Computed values

[rVV10] C4H12AuN2O6 (space group C2/c): volumetric mass density = 2.915 g/cm^3, average nearest-neighbor distance = 1.144 Å, a-axis lattice constant = 14.54 Å, unit cell dimension b = 5.604 Å, length of lattice vector c = 11.78 Å, conventional-cell β = 115.2 degrees
[GGA-PBEsol] Zn2Sr (space group Fd-3m): volumetric mass density = 5.584 g/cm^3, average nearest-neighbor distance = 3.006 Å, a-axis lattice constant = 8.039 Å, Sr-site bond length averaged over the 16 nearest neighbours = 3.370 Å
[r²SCAN] Al4CuNi (space group C2/m): volumetric mass density = 4.670 g/cm^3, average nearest-neighbor distance = 2.594 Å, a-axis lattice constant = 8.457 Å, unit cell dimension b = 3.643 Å, length of lattice vector c = 5.632 Å, conventional-cell β = 109.4 degrees
[r²SCAN] CaMo2O5 (space group Pmmn): volumetric mass density = 4.972 g/cm^3, average nearest-neighbor distance = 1.945 Å, a-axis lattice constant = 3.348 Å, unit cell dimension b = 11.84 Å, length of lattice vector c = 5.255 Å, avg. 1NN shell distance (Mo site) = 1.774 Å